We ran r²SCAN-D4//ωB97X-D3(BJ) on the oxidative addition reaction Ru(dmbd)(CO)<sub>2</sub> + SiH<sub>2</sub>Cl<sub>2</sub> → Ru(SiH<sub>2</sub>Cl)(dmbd)Cl(CO)<sub>2</sub> in the gas phase (dmbd: 2,3-dimethylbutadiene) (remark: the same calculation in ωB97M-V missed its lab check on activation energies; part of the path wasn't followed, so the barrier may be higher) and found that its enthalpic barrier at 298 K from infinitely separated reactants along the singlet reaction path is -4.6 kJ mol⁻¹.
When the gas-phase reaction SiH3N(C(CH3)(NCH(CH3)2))(CH(CH3)2) → HiPr-amd + SiH2 (HiPr-amd: N,N'-diisopropylacetamidine) is calculated with RPBE//PBE0-D3(BJ) (remark: the same calculation in ωB97M-V missed its lab check on main-group barriers; the saddle lies below the separated products), the activation enthalpy at 298 K (one step) is 119.8 kJ mol⁻¹.
We ran r²SCAN-D4//PBE0-D3(BJ) on the gas-phase reaction SiH2(NEt2)2 → SiH3(NEt2) + EtN=CHMe (remark: not checked against measurements) and found that its enthalpy of activation at 298 K (one step) is 276.9 kJ mol⁻¹.
When the gas-phase reaction SbH2F → SbH + HF is calculated with r²SCAN-D4//PBE0-D3(BJ) (remark: not checked against measurements; the products need a change of spin), the enthalpy of activation at 298 K (one step) is 216.1 kJ mol⁻¹.
When the gas-phase ligand exchange WH2Cp2 + Al(CH3)3 → WH(CH3)Cp2 + AlH(CH3)2 is calculated with PBE0-D3(BJ)//ωB97X-D3(BJ) (remark: not checked against measurements), the enthalpic barrier at 298 K from infinitely separated reactants along the singlet reaction path is 143.8 kJ mol⁻¹.
We ran PBE0-D3(BJ) on the gas-phase reaction P(NEt2)3 → P(NHEt)(NEt2)2 + C2H4 (remark: not checked against measurements) and found that its enthalpy of activation at 298 K (one step) is 280.1 kJ mol⁻¹ and its single-step entropy of the transition state relative to the reactants at 298 K and 1 bar is -4 J/(mol K).
We ran ωB97M(2)//PBE0-D3(BJ) on the gas-phase reaction SbH3 + H2O → SbH2(OH) + H2 (remark: not checked against measurements; the barrier from the reactants' complex may be much higher) and found that its ΔH^‡ at 298 K for one step, referenced to isolated reactants is 175.9 kJ mol⁻¹.
When the gas-phase reaction Si(CH3)3(NHSi(CH3)3) + Si(NH2)4 → Si(CH3)3(NHSi(NH2)3) + Si(CH3)3(NH2) (second reactant: a molecular model of an amino group; surface modeled: silicon nitride) is calculated with PBE0-D3(BJ)//ωB97X-D3(BJ) (remark: not checked against measurements), the enthalpic barrier at 298 K from infinitely separated reactants along the singlet reaction path is 147.9 kJ mol⁻¹.
We ran PBE0-D3(BJ)//ωB97X-D3(BJ) on the gas-phase reaction Si(CH3)3(NHSi(CH3)3) + Si(OH)(OSiH3)3 → Si(OH)(CH3)3 + Si(CH3)3(NHSi(OSiH3)3) (second reactant: a molecular model of a lone silanol; surface modeled: silica) (remark: not checked against measurements) and found that its enthalpic barrier at 298 K from infinitely separated reactants along the singlet reaction path is 83.0 kJ mol⁻¹.
When the gas-phase ligand-exchange reaction PtF6 + AlCl3 → PtClF5 + AlCl2F is calculated with PBE0-D3(BJ)//ωB97X-D3(BJ) (remark: not checked against measurements; the saddle lies below the separated products; strong spin-orbit coupling is left out), the enthalpic barrier at 298 K from infinitely separated reactants along the triplet reaction path is -111.8 kJ mol⁻¹.
We ran ωB97M-V//PBE0-D3(BJ) on the gas-phase reaction Ir(hfac)(cod) + H2 → IrH(cod) + Hhfac (cod: 1,5-cyclooctadiene, hfac: hexafluoroacetylacetonato) (remark: not checked against measurements; the saddle lies below the separated products; oxidative addition wasn't searched) and found that its ΔH^‡ at 298 K for one step, referenced to isolated reactants is 105.1 kJ mol⁻¹, its G<sub>TS</sub> − ΣG(separated reactants) at 298 K and 1 bar, one step is 137 kJ mol⁻¹, its G<sub>TS</sub> − ΣG(separated reactants) at 500 K and 1 bar, one step is 160 kJ mol⁻¹ and its G<sub>TS</sub> − ΣG(separated reactants) at 700 K and 1 bar, one step is 185 kJ mol⁻¹.
When the gas-phase reaction Hf(MeCp)2(CH3)2 + B(OH)(OSiH3)2 → Hf(OB(OSiH3)2)(MeCp)(CH3)2 + MeCpH (second reactant: a molecular model of boron's hydroxyl; surface modeled: silica; MeCpH: 1-methylcyclopentadiene) is calculated with ωB97M-V//ωB97X-D3(BJ) (remark: not checked against measurements; part of the path wasn't followed, so the barrier may be higher), the enthalpic barrier at 298 K from infinitely separated reactants along the singlet reaction path is 79.7 kJ mol⁻¹.
When the gas-phase reaction SiF3(OtBu) → SiF3(OH) + Me2C=CH2 is calculated with ωB97M-V//PBE0-D3(BJ) (remark: not checked against measurements), the enthalpy of activation at 298 K (one step) is 201.8 kJ mol⁻¹, the activation Gibbs energy ΔG‡ at 298 K and 1 bar for a single step is 195 kJ mol⁻¹, the activation Gibbs energy ΔG‡ at 500 K and 1 bar for a single step is 191 kJ mol⁻¹ and the activation Gibbs energy ΔG‡ at 700 K and 1 bar for a single step is 188 kJ mol⁻¹.
We ran PBE0-D3(BJ) on the gas-phase reaction Ge(OiPr)4 → Ge(OH)(OiPr)3 + propene (remark: not checked against measurements) and found that its enthalpy of activation at 298 K (one step) is 237.5 kJ mol⁻¹ and its single-step entropy of the transition state relative to the reactants at 298 K and 1 bar is 17 J/(mol K).
We ran CCSD(T)//ωB97X-D3(BJ) on the homogeneous gas reaction in which MoOCl<sub>4</sub> and SiH<sub>2</sub>Cl<sub>2</sub> swap ligands to yield MoH(O)Cl<sub>3</sub> and SiHCl<sub>3</sub> (remark: not checked against measurements; its basis overbinds saddles with such heavy atoms, so the barrier is probably too low) and found that its enthalpic barrier at 298 K from infinitely separated reactants along the singlet reaction path is 66.2 kJ mol⁻¹.
We ran ωB97M-V//ωB97X-D3(BJ) on the gas-phase reaction Si(CH3)3(OCH3) + C6H5OH → Si(CH3)3(OC6H5) + CH3OH (second reactant: a molecular model of a phenolic hydroxyl; surface modeled: an oxidised carbon mask, or a resist) (remark: not checked against measurements) and found that its enthalpic barrier at 298 K from infinitely separated reactants along the singlet reaction path is 110.6 kJ mol⁻¹.
We ran r²SCAN-D4//PBE0-D3(BJ) on the gas-phase reaction cyclo[C(CH2CH3)(SiCl3)CHCHCHCH] → cyclo[C(CHCH3)CHCHCHCH] + SiHCl3 (remark: the same calculation in ωB97M-V missed its lab check on main-group barriers) and found that its activation enthalpy at 298 K (one step) is 285.1 kJ mol⁻¹.
We ran r²SCAN-D4//ωB97X-D3(BJ) on the formation of SiHCl<sub>2</sub>SiHCl<sub>2</sub> from SiH<sub>2</sub>Cl<sub>2</sub> and SiCl<sub>2</sub> via gas-phase insertion (remark: the same calculation in ωB97M-V missed its lab check on activation energies) and found that its enthalpic barrier at 298 K from infinitely separated reactants along the singlet reaction path is 43.1 kJ mol⁻¹.
We ran CCSD(T)//PBE0-D3(BJ) on the gas-phase reaction InH2(OiPr) → InH2(OH) + propene (remark: not checked against measurements) and found that its enthalpy of activation at 298 K (one step) is 254.1 kJ mol⁻¹.
When the gas-phase reaction ZrCp2(OiPr)2 → ZrCp2H(OiPr) + Me2CO is calculated with PBE0-D3(BJ) (remark: not checked against measurements), the enthalpy of activation at 298 K (one step) is 196.6 kJ mol⁻¹ and the single-step entropy of the transition state relative to the reactants at 298 K and 1 bar is -10 J/(mol K).
When the gas-phase oxidative addition Ru(C6H6) + CH3OH → RuH(C6H6)(CH3O) is calculated with PW6B95-D3(BJ)//ωB97X-D3(BJ) (ωB97X-V for some structures) (remark: the same calculation in ωB97M-V missed its lab check on activation energies), the enthalpic barrier at 298 K from infinitely separated reactants along the triplet reaction path is 34.8 kJ mol⁻¹.
When the gas-phase reaction Al(iPr-amd)(CH3)2 → Al(CH3)3 + CH3CH(CH3)NCNCH(CH3)CH3 (iPr-amd: N,N'-diisopropylacetamidinate) is calculated with r²SCAN-D4//PBE0-D3(BJ) (remark: the same calculation in ωB97M-V missed its lab check on main-group barriers; the saddle lies below the separated products; a bond opens before this saddle, over an unknown barrier), the activation enthalpy at 298 K (one step) is 228.8 kJ mol⁻¹.
When the gas-phase ligand exchange Al(CH3)2Cl + SiH2Cl2 → AlH(CH3)Cl + SiHCl2CH3 is calculated with CCSD(T)//ωB97X-D3(BJ) (remark: not checked against measurements), the enthalpic barrier at 298 K from infinitely separated reactants along the singlet reaction path is 82.8 kJ mol⁻¹.
We ran RPBE//PBE0-D3(BJ) on the gas-phase reaction Al(dmap)I2 → Al(CH3)I2 + CH3N(CH3)CH2CHO (dmap: 1-dimethylamino-2-propoxide) (remark: the same calculation in ωB97M-V missed its lab check on main-group barriers) and found that its activation enthalpy at 298 K (one step) is 254.2 kJ mol⁻¹.